First-principles data

Formula	Case	Functional	dNN(H–La) at q = +1 [angstrom]	off-centre displacement of the H atom at charge +1 [angstrom]	dNN(H–La) at q = 0 [angstrom]	off-centre displacement of the H atom at charge 0 [angstrom]
A-lanthanum(III) oxide	hydrogen at the oxygen position, at the 1a Wyckoff position with 6 La + 6 O neighbours, average distance 2.94 Å	HSE06	2.82	0.00	2.81	0.00